First-principles data

Crystal & Space group & System & Functional & Phonon frequency at which cumulative κ$_{lat}$ reaches 50% of the total [cm^-1] & Phonon frequency at which cumulative κ$_{lat}$ reaches 90% of the total [cm^-1] \\
\hline
rhombohedral NbLaCa$_{2}$O$_{6}$ & R3 & at 300 K & r2SCAN & 47 & 154 \\
orthorhombic AlGaNiO$_{4}$ & Imma & at 300 K & r2SCAN+U & 88 & 224 \\
CdI2-type CoBr$_{2}$ & - & at 300 K & r2SCAN+U+rVV10 & 57 & 115 \\
orthorhombic MgGeN2 & Pna21 & at 300 K & r2SCAN & 90 & 213 \\
orthorhombic CdLi$_{2}$SiO$_{4}$ & Pmn2$_{1}$ & at 300 K & r2SCAN & 53 & 183 \\
orthorhombic SnHgTlKTe$_{4}$ & I222 & at 300 K & r2SCAN+rVV10 & 20 & 62 \\
orthorhombic SiP & - & at 600 K & r2SCAN+rVV10 & 70 & 185 \\
CaV(BO3)2 & P-1 & at 300 K & r2SCAN+U & 102 & 248 \\
orthorhombic YbLaS$_{3}$ & Pnma & at 600 K & r2SCAN & 39 & 111 \\
orthorhombic GaMgYS$_{4}$ & Imma & at 600 K & r2SCAN & 49 & 131 \\
monoclinic CdCu$_{2}$GeSe$_{2}$S$_{2}$ & C2 & at 300 K & r2SCAN & 27 & 57 \\
orthorhombic Sc$_{2}$MnTeO$_{8}$ & Cmmm & at 600 K & r2SCAN+U & 101 & 322 \\
monoclinic In$_{2}$Se$_{3}$ & Cc & at 600 K & r2SCAN+rVV10 & 26 & 65 \\
triclinic GaInZnTeSe$_{3}$ & P1 & at 600 K & r2SCAN+rVV10 & 33 & 61 \\
triclinic ZnAs$_{2}$F$_{12}$ & P$\bar{1}$ & at 300 K & r2SCAN+rVV10 & 45 & 168 \\
orthorhombic CuAsSe & Pbcn & at 300 K & r2SCAN & 31 & 82 \\
trigonal Sc$_{2}$CF$_{2}$ & P$\bar{3}$m1 & at 600 K & r2SCAN+rVV10 & 128 & 321 \\
Cd2OSe & I-42d & at 300 K & r2SCAN & 31 & 94 \\
PtGeSeS2 & C2/m & at 600 K & r2SCAN+rVV10 & 57 & 118 \\
ZnTe & F-43m & at 300 K & r2SCAN+rVV10 & 33 & 77 \\
nevskite (BiSe) & P-3m1 & at 300 K & r2SCAN+rVV10 & 31 & 94 \\
monoclinic ordered Ba$_{0.25}$Sr$_{0.5}$Ca$_{0.25}$Se & P2/m & at 300 K & r2SCAN+rVV10 & 51 & 101 \\
rhombohedral FeZn$_{2}$SbO$_{6}$ & R3 & at 300 K & r2SCAN+U & 63 & 186 \\
monoclinic Ti$_{2}$SrO$_{5}$ & C2 & at 300 K & r2SCAN & 92 & 420 \\
trigonal GaCuSe$_{2}$ & P3m1 & at 300 K & r2SCAN & 35 & 89 \\
orthorhombic Ca$_{2}$PF & Pmmn & at 300 K & r2SCAN & 99 & 218 \\
post-spinel Mn$_{3}$O$_{4}$ & - & at 600 K & r2SCAN+U & 82 & 443 \\
CeSI & Pbca & at 300 K & r2SCAN+rVV10 & 38 & 198 \\
trigonal CaSr$_{2}$Se$_{3}$ & P$\bar{3}$m1 & at 300 K & r2SCAN+rVV10 & 75 & 127 \\
Cu2GeSe3 & Cc & at 300 K & r2SCAN & 28 & 69 \\
rhombohedral RhErSr$_{3}$O$_{6}$ & R$\bar{3}$c & at 600 K & r2SCAN & 66 & 177 \\
tetragonal Th$_{2}$N$_{2}$Te & I4/mmm & at 300 K & r2SCAN & 74 & 405 \\